Calculated properties

formula, case, functional, remark, result
amorphous indium-zinc oxide (1:5 In:Zn), "Zn atom (bonded to 4 O at 1.96 to 2.06 Å), quenched, defect-free, sample ID 6", r²SCAN with semicore states, such values missed their lab check; a learned potential made the glass, ⁶⁷Zn quadrupolar coupling constant C_Q 21.0 MHz
a-In–Ga–Zn–O with cation ratio In:Ga:Zn = 3:2:1, "In atom (bonded to 6 O; 3.87 Å from the defect) at interstitial H (charge -1; as a hydroxyl; nearest metals Ga at 2.4 Å, In at 2.8 Å, In at 3.0 Å, In at 3.2 Å and Ga at 3.2 Å)", HSE06 on r²SCAN geometries, "such values missed their lab check, which had only other elements; a learned potential made the glass; it may ionize in a larger cell; metals trap two of the electrons, and in HSE06 such forms are almost never as stable as charge +1; includes a lasting rearrangement of the glass", indium-115 quadrupolar coupling C_Q 198 MHz
a-In–Ga–Zn–O with cation ratio In:Ga:Zn = 2:1:1, "O atom (bonded to 1 In and 2 Ga; to 2 In and 2 Ga without the defect; 2.60 Å from the defect) at an O vacancy holding two H (charge +2; as one H on metal and a hydroxyl; the missing O was bonded to 1 In, 2 Ga and 1 Zn; nearest metals Ga at 1.7 Å, Zn at 2.0 Å, In at 2.2 Å, Ga at 2.9 Å and In at 3.8 Å)", LAK on r²SCAN geometries, such values missed their lab check; a learned potential made the glass, ¹⁷O QCC (C_Q) -4.19 MHz
amorphous indium-gallium oxide (3:1 In:Ga), hydroxyl's H at interstitial H (charge -1; with two electrons trapped on metals), HSE06 on r²SCAN geometries, "such values missed their lab check, which had only other elements; a learned potential made the glass; most sites may ionize in a larger cell; some sites aren't minima in HSE06; some sites include a lasting rearrangement of the glass; most sites are probably less stable than at charge +1", "²H quadrupole coupling constant magnitude C_Q averaged over the 9 sites where the parent O is coordinated by 3 In 0.202 MHz; absolute ²H quadrupole coupling constant C_Q, averaged over the 4 sites where the attached O is coordinated by 1 In and 1 Ga 0.212 MHz"
gaseous CrO2(NMe2)2, name: bis(dimethylamido)dioxochromium, ωB97X-D3(BJ), -, ZPE 4.701 eV
amorphous In-Zn oxide (In:Zn = 2:1), "In atom (bonded to 6 O; 3.96 Å from the defect) at an O vacancy (charge +2; the missing O was bonded to 3 In; nearest metals In at 2.1 Å, In at 2.5 Å, In at 2.8 Å, Zn at 3.0 Å and Zn at 3.3 Å)", r²SCAN, "not checked against measurements; a learned potential made the glass; includes a lasting rearrangement of the glass; without the cell's charged background, about 0.2 eV higher per unit of positive charge; with the core hole its sign may differ", initial-state In 1s core-level binding energy shift relative to the In average in the defect-free film 0.39 eV; defect-induced initial-state shift in the In 1s binding energy of the same atom 0.04 eV
am-HfO2 with a surface F concentration of 6.7 at./nm², "Ti atom (bonded to 4 Cl, and to O and F of the surface) of intact adsorbed TiCl4, surface coverage 0.84 nm⁻²", HSE06 ΔSCF on r²SCAN+rVV10 geometries, "its lab check passed, but had no case like this; one small patch, and a learned potential made the glass; the surface is metastable, as it has a lower form; its calibration, in a metal, may not carry over; a bond of the surface opens; less sure, as electrons probably drifted into a level that the hole pulls down; less sure for a transition metal in a compound", "EB(Ti 2p3/2) (adsorbate-free surface E_vac = 0, calibrated to one experimental line) 463.76 eV"
initially unpassivated In0.5Ga0.5As(110) with chlorine adsorbed to an areal density of 11.0 atoms/nm², "removal of one surface atom as AsCl3(g), 1.46 nm² slab cell", rev-vdW-DF2//r²SCAN+rVV10, "not checked against measurements; a rebuilt layer, which a real surface needn't reach; an upper bound; the alloy is an ordered stand-in", "energy of removal at the most favourable site found, using surface ligands where any are needed 1.97 eV"